Fe$_2$Co$_3$, film with its surfaces parallel to the (0001) planes, thickness ≈ 10 Å, indexed as {111} in the underlying cubic cell, Mn substituted for the outermost Fe by PBEsol+SOC (remark: doubtful) -> net magnetization 0.4 μB per atom
SrLa$_2$Ni$_9$ [#166], neutral antisite strontium on the lanthanum sublattice, 36-atom cell, chemical potentials of the pure elements by DFT (PBEsol) -> E$_{form}$ 1.2 eV